Calculated properties

| Crystal | Space group | Case | Functional | Remark | Result | lab value |
|---|---|---|---|---|---|---|
| ordered Ge1.5Si1.5N4 | Pm | - | r2SCAN | - | mean bond length at the Ge site for 4-fold coordination 1.827 Å | - |
| ordered In0.5Al1.5O3 | R3 | - | LDA | - | heat of formation -3.1 eV per atom | - |
| AlAs(110) surface | - | 8.1 Å thick film | PBEsol | - | E_vac − E_VBM 5.4 eV | AlAs (F-43m): ionisation energy = 6 eV |
| TiSiC2 | P3m1 | V_C[0] defect (next to 3 Si and 1 Ti), 36-site supercell | LDA | - | total spin moment per cell 0.000 μ_B; largest local spin magnetic moment μ_spin 0.000 μ_B | - |
| W3MoSi8 | Pmmm | neutral W vacancy (site 2 of 2), 24-atom cell, from the pure elements | r2SCAN | doubtful: it includes the strain energy of another functional's geometry | E_f 3.6 eV | - |
| In4ScAlN6 | P3m1 | - | PET-MAD-S 1.6 (machine-learned potential) | - | V/N 15 A^3/atom | - |
| AuPdSn2 | P-3m1 | - | PBE | - | density of electronic states g(E) within roughly 0.2 eV on either side of the Fermi level 0.376 states/eV per atom; mean Fermi velocity ⟨v_F⟩ 9.016 10⁵ m/s | - |
| SnSb2Te4 | R-3m | 2D sheet, 1 layer thick | r2SCAN+rVV10 | - | mean nearest-neighbor separation 3.056 Å; thickness between the outermost atoms 11.10 Å; unit-cell parameter a 4.320 Å | - |
| ScIn2AlN4 | Cmmm | - | PBEsol | - | unit-cell parameter a 6.323 Å; unit-cell edge length b 8.938 Å; lattice parameter c 3.178 Å | - |
| CsCl-type MnPd(110) surface | - | 17.4 Å thick film | PBEsol | not the ground state | surface energy γ 1.6 J m-2 | - |
| RhCo | R-3m | (11-20) surface, 6.6 Å film | PBE | - | density of electronic states g(E) within roughly 0.2 eV on either side of the Fermi level 1.325 states/eV per atom; spin polarisation of the electronic states near the Fermi level -42.60 %; largest local spin magnetic moment μ_spin 2.081 μ_B | - |
| FePdSi4 | R-3m | - | LDA (VWN) | - | density of electronic states g(E) within roughly 0.4 eV on either side of the Fermi level 0.370 states/eV per atom | - |
| defect chalcopyrite ZnGa2Te4 | - | - | HSE06@PBE | - | calculated band gap E_g 1.7 eV | band gap = 1.35 eV (defect chalcopyrite, 298 K) |
| alpha-Li3N | - | C_N defect, (0001)-oriented, in-plane biaxial strain of +1%, 1 of 8 sites doped | r2SCAN+D4 | - | total spin moment per cell 1 μ_B; largest local spin magnetic moment μ_spin 0.359 μ_B | - |
| Ag6ZnSn | Pmm2 | - | PBEsol | - | density of electronic states g(E) within roughly 0.4 eV on either side of the Fermi level 0.290 states/eV per atom | - |
| TiPdNi2Si4 | Pm | - | PBEsol | - | density of electronic states g(E) within roughly 0.4 eV on either side of the Fermi level 0.549 states/eV per atom | - |